Calculated properties

formula	symmetry	case	functional	remark	E_vac − E_VBM [eV]
K₄Na₂Si₆O₁₅(10-1) surface	C2/c	Na-terminated, with O beneath, from the bulk band edges	r2SCAN	-	4.29
Cu₂MgSiTeSe₃(001) surface	Cm	terminated by a half layer of Cu, with TeSe beneath, from the bulk band edges	r2SCAN	-	4.73
HgCd₂Te₂Se(010) surface	Cmc2₁	HgTe₂Se-terminated, with 2 Cd beneath, from the bulk band edges	HSE06	-	5.75
orthorhombic bismuth(III) fluoride(001) surface	-	terminated by F (out of 3 F), with 2 F (out of 3 F) and Bi beneath, from the bulk band edges	HSE06	-	8.87
ZnH₂Se₂O₈(001) surface	P2₁/c	O-terminated, with H, O (out of SeO), Se (out of SeO), O and O beneath, from the bulk band edges	r2SCAN	-	8.58
matsubaraite (Sr₄Ti₅Si₄O₂₂)	C2/m	(001) surface, terminated by 2 O, with Sr₂Si beneath, from the bulk band edges	r2SCAN	-	6.22
Zn5TeSe4	I-4m2	(001) surface, ending in half a plane of Zn over Te, from the bulk band edges	HSE06	-	5.49
BiNiO3	P21/m	(110) surface, ending in O over O and 2 Ni, from the bulk band edges	HSE06	-	7.40
TlBi₂Cl₇(10-1) surface	P-1	Cl-terminated, with Cl and 3 Cl beneath, from the bulk band edges	HSE06	-	7.86
CrThS₃(001) surface	Pnma	S-terminated, with 2 Cr beneath, from the bulk band edges	r2SCAN	-	4.13
C8H8Cu2N8	P21/c	(010) surface, ending in H over H, from the bulk band edges	r2SCAN+rVV10	-	3.50
Mg₂CdS₃(010) surface	Fdd2	MgCdS₂-terminated, with S beneath, from the bulk band edges	HSE06	-	7.10
C₂₈H₂₈Br₂Cd₂N₄O₁₀(011) surface	P-1	H-terminated, with H and H beneath, from the bulk band edges	r2SCAN+rVV10	-	5.75
CaLaPS(10-17) surface	R3m	terminated by a half layer of Ca, with P beneath, from the bulk band edges	r2SCAN+rVV10	-	3.95
BaIr2Si9	C2/c	(001) surface, ending in Si over 2 Si, from the bulk band edges	r2SCAN	-	4.33
silver(I) nitrite(100) surface	Imm2	AgNO₂-terminated, with AgNO₂ beneath, from the bulk band edges	HSE06	-	6.45
CuIn₂PSe₂(100) surface	I-4m2	CuIn₂PSe₂-terminated, with CuIn₂PSe₂ beneath, from the bulk band edges	r2SCAN+rVV10	-	4.84
PrHo3S6	P21/m	(100) surface, ending in S over Ho, from the bulk band edges	r2SCAN	4f levels left out	5.33
high-pressure clinoenstatite (magnesium metasilicate)	-	(001) surface, O-terminated, with 2 O beneath, from the bulk band edges	r2SCAN	-	7.45
MgHgSe₂(10-14) surface	R3m	terminated by a half layer of MgHg, with Se beneath, from the bulk band edges	HSE06	-	6.45
Sr₂Mg(BO₃)₂(20-1) surface	C2/m	terminated by O (out of BO), with B (out of BO) and Sr beneath, from the bulk band edges	r2SCAN	-	7.01
Y₃GaS₆(110) surface	Cmc2₁	S-terminated, with Y beneath, from the bulk band edges	HSE06	-	6.33
Ca₆ZrSe₈(210) surface	Fm-3m	Se-terminated, with Ca₄Se₂ beneath, from the bulk band edges	HSE06	-	5.34
disodium calcium diphosphate(001) surface	P-1	NaO-terminated, with O beneath, from the bulk band edges	r2SCAN	-	6.85